InGaZnO4 (amorphous, low density, 5.24 g/cm³), O vacancy holding one H (charge 0; as H on metal; the missing O was bonded to 2 In and 2 Zn; nearest metals In at 2.1 Å, Zn at 2.4 Å, In at 2.4 Å, Zn at 2.6 Å and Ga at 4.1 Å) by HSE06 on r2SCAN geometries (remark: not checked against measurements; a learned potential made the glass; this form is never the stable one in HSE06) -> standard deviation of the whole ESR pattern from In, Ga and H hyperfine splittings 582.3 mT, standard deviation of the whole ESR pattern from In, Ga and H hyperfine splittings (without the nucleus that adds most) 87.8 mT, participation ratio of the spin (as a share of a cell of about 170 atoms) 0.033
amorphous In-Ga-Zn oxide (In:Ga:Zn = 1:1:2), O vacancy (charge +1; the missing O was bonded to 1 In, 1 Ga and 2 Zn; nearest metals Ga at 1.7 Å, Zn at 2.2 Å, In at 2.4 Å, Zn at 2.9 Å and Ga at 3.2 Å) by LAK on r2SCAN geometries (remark: not checked against measurements; a learned potential made the glass; this form is never the stable one in HSE06) -> standard deviation of the whole ESR pattern from In, Ga and H hyperfine splittings 64.9 mT, standard deviation of the whole ESR pattern from In, Ga and H hyperfine splittings (without the nucleus that adds most) 8.5 mT, participation ratio of the spin (as a share of a cell of about 160 atoms) 0.045
amorphous In-Ga-Zn-O (In:Ga:Zn = 2:1:1), interstitial H (charge 0; as H on metal; nearest metals In at 1.9 Å, Ga at 2.5 Å, In at 3.0 Å, Zn at 3.2 Å and In at 3.3 Å) by HSE06 on r2SCAN geometries (remark: not checked against measurements; a learned potential made the glass; the structure isn't a minimum in HSE06; this form is never the stable one in HSE06) -> standard deviation of the whole ESR pattern from In, Ga and H hyperfine splittings 75.3 mT, standard deviation of the whole ESR pattern from In, Ga and H hyperfine splittings (without the nucleus that adds most) 18.3 mT, participation ratio of the spin (as a share of a cell of about 170 atoms) 0.036
amorphous In-Ga-Zn-O (In:Ga:Zn = 1:3:6), O vacancy holding one H (charge 0; as H on metal; the missing O was bonded to 1 Ga and 3 Zn; nearest metals Zn at 1.6 Å, Zn at 1.7 Å, Zn at 1.8 Å, Zn at 3.5 Å and Zn at 3.5 Å) by HSE06 on r2SCAN geometries (remark: not checked against measurements; a learned potential made the glass; this form is never the stable one in HSE06) -> standard deviation of the whole ESR pattern from In, Ga and H hyperfine splittings 4.3 mT, standard deviation of the whole ESR pattern from In, Ga and H hyperfine splittings (without the nucleus that adds most) 2.1 mT, participation ratio of the spin (as a share of a cell of about 150 atoms) 0.041